a-InGaZnO (In:Ga:Zn = 3:2:1), Ga atom (bonded to 4 O; 3.89 Å from the defect) at an O vacancy (charge 0; the missing O was bonded to 1 In, 1 Ga and 2 Zn; nearest metals In at 1.7 Å, Zn at 1.9 Å, Zn at 2.2 Å, Ga at 2.6 Å and In at 3.6 Å) by HSE06 on r2SCAN geometries (remark: such values missed their lab check; a learned potential made the glass; includes a lasting rearrangement of the glass) → quadrupole coupling C_Q of ⁷¹Ga 13.6 MHz
clean TiN(100) surface, C atom (bonded to 2 H, N and C) of intact adsorbed HNEtMe, surface coverage 0.86 nm⁻² by r2SCAN on r2SCAN+rVV10 geometries → Bader charge of C (ground state) 0.34 e
polar orthorhombic (Pca21) ZrO2 with La on 6.25% of the cation sites and Nb on 6.25% of the cation sites, (001) film at +2% biaxial strain, one quasi-random Zr28La2Nb2O64 cell, uniform polarization reversal through the tetragonal structure by r2SCAN+rVV10 (remark: the tetragonal structure is no minimum here, so the path may pass by others) → volume per cation site (at the transition state) 35.59 Å³, calculated band gap (at the transition state) 3.76 eV
wurtzite indium(III) nitride (P63mc, no. 186), Fe interstitial, +2 charge state with 4 unpaired e⁻ by r2SCAN → on-site force constant of Fe (softest direction) 8.2 eV/Å², on-site force constant of Fe (intermediate direction) 15.8 eV/Å², on-site force constant of Fe (stiffest direction) 15.8 eV/Å²
cubic Al3InP4 (P-43m, no. 215), Ga-on-Al substitution, atomically ordered alloy, each species in equilibrium with its pure elemental phase by r2SCAN with HSE06 band edges (remark: not checked against measurements) → formation energy with Fermi level in mid gap 0.49 eV, most stable charge with Fermi level in mid gap 0.00 e
a-InGaZnO (In:Ga:Zn = 1:2:1), Ga atom (bonded to 4 O; 3.93 Å from the defect) at interstitial H (charge +1; as a hydroxyl; nearest metals Ga at 2.4 Å, Ga at 2.5 Å, In at 2.6 Å, Ga at 2.7 Å and In at 3.0 Å) by LAK on r2SCAN geometries (remark: such values missed their lab check; a learned potential made the glass) → quadrupole coupling C_Q of ⁷¹Ga 14.5 MHz
InP (F-43m) with Ca on 1.56% of the In sites (3.1×10²⁰ cm⁻³), periodic array of neutral dopants, at the undoped r2SCAN+rVV10 lattice, no spin-orbit coupling by LAK on r2SCAN geometries (remark: not checked against measurements) → calculated band gap of the undoped host 1.599 eV
α-aluminium oxide (R-3c, no. 167), Bi-on-Al substitution, charge +1, spin 1/2, about C3 symmetry, nucleus: O with 3 Al at 1.84 to 1.98 Å and 1 Bi at 2.08 Å, 2.08 Å from the atom with the most spin, mean of 3 alike by r2SCAN on HSE06 geometries → net spin on the atom (in its Voronoi cell) 0.171 electrons
decomposition of SiH3CH3* to SiH2CH3* + H* over silicon-terminated tetragonal WSi2(112) with preadsorbed chlorine (8.0 atoms/nm²), simulation cell of 1.24 nm² in the surface plane by RPBE//rev-vdW-DF2 (remark: the surface itself rearranges; the layer rearranges into a higher form than its reference, and a lower one may exist; the layer rearranges into a lower form than its reference; the layer has a lower arrangement that the search missed; counts from the reactant's rearranged layer; the top may be too high, as its layer is in a higher form than the reactant's; may include a further rebuilding of the surface) → reverse activation barrier from the separately adsorbed products 1.68 eV
a-InGaO (In:Ga = 1:2), In atom (bonded to 5 O; 3.81 Å from the defect) at an O vacancy with one H 3.6 Å away (charge -1; as H on metal; the missing O was bonded to 1 In and 2 Ga; the metals nearest to the vacant site are In at 1.5 Å, Ga at 1.7 Å, In at 2.5 Å, Ga at 3.0 Å and Ga at 3.3 Å) by r2SCAN (remark: not checked against measurements; a learned potential made the glass; metals trap two of the electrons, and in HSE06 such forms are almost never as stable as charge +1; without the cell's charged background, about 0.2 eV higher per unit of positive charge; with the core hole its sign may differ) → initial-state In 1s binding-energy shift (relative to its element's mean in the defect-free film) 0.05 eV, initial-state In 1s binding-energy shift (relative to the same atom without the defect) -0.01 eV
interstitial H in amorphous In2O3 (in cells of 150 atoms), 150-atom supercell, sample 6, EF at the CBM, referenced to ½H2 by r2SCAN (remark: a learned potential made the glass; the activation energy is too high, to judge by measurements on In-Ga-Zn oxides) → lowest formation energy plus long-range migration barrier (charge +1) -0.38 eV
O vacancy holding one H in amorphous In-Al oxide (In:Al = 2:1), mean over sites, EF = E_CBM, vs. ½O2 and ½H2 by DD-PBE0 (remark: a learned potential made the glass; not checked against measurements; some of its traps are shallow in r2SCAN, and may ionise in a larger cell; at some sites another trap is over 1 eV lower) → formation energy (charge -1) 4.13 eV